Formula; Space group; System; Theory; Remark; Highest phonon wavenumber at q = 0 (without LO–TO splitting) [1/cm]
Co₂ZnSn; Fm3̄m; -; r2SCAN; without LO-TO splitting; 229
La₂CuGe; Fm3̄m; -; SevenNet-l3i5 (machine-learned potential); without LO-TO splitting; 125
AgTaCl₆; R3̄; -0.75% biaxial strain in the (0001) plane; PBEsol; without LO-TO splitting; 373
Te₃SeO₈; C2; -; HSE06; without LO-TO splitting; 856
Hf₂Ru; P3̄m1; -; r2SCAN; without LO-TO splitting; 177
CaB₂ZrO₆; R3̄c; -; PBEsol; without LO-TO splitting; 1229
Bi₂Sb₄O₈Se; P1̄; on the lattice of Bi2Sb4O8S; HSE06; without LO-TO splitting; 735
Zr2RuSi2; Immm; -0.5% uniaxial strain along [001]; PET-OMat-S (machine-learned potential); without LO-TO splitting; 421
Nb3Bi; Pm-3n; -; PET-OMAD-S (machine-learned potential); without LO-TO splitting; 212
Hf2WSi6; C222; -; SevenNet-0 (machine-learned potential); without LO-TO splitting; 367
ordered Hg₀.₅Zn₀.₅S; Cm; -; HSE06; without LO-TO splitting; 318
YSc3In2N6; P3m1; +3% biaxial strain in the (10-10) plane; PET-OMat-S (machine-learned potential); without LO-TO splitting; 577